Simulation summary

| Compound | Case | Functional | Remark | Core-level Mo 3d5/2 binding energy (from the Fermi level, calibrated to one measured line) [eV] | Core-level Mo 3d5/2 binding-energy shift (relative to the substrate's own line) [eV] |
|---|---|---|---|---|---|
| adsorbate-free Mo (110) facet | surface Mo atom (bonded to H and 10 Mo; level with the adsorbate-free surface's top heavy atom; one of 2 alike) beside the adsorbed product of the step SiH4 → SiH3* + H*, coverage 0.89 × 10¹⁴ cm⁻² | PBEsol ΔSCF on r2SCAN+rVV10 geometries | its lab check passed, but had no case like this; the product may have lower forms | 227.71 | -0.19 |